Simulation summary

Crystal	Case	Method	Mean P–Zn distance over 4 neighbors of the defect P atom in a 64-site cell with one k-point [Å]	Total magnetic moment (spin contribution) [Bohr magnetons]
sphalerite (ZnS)	S-site P (P_S), charge -1, Td symmetry	r2SCAN	2.261	0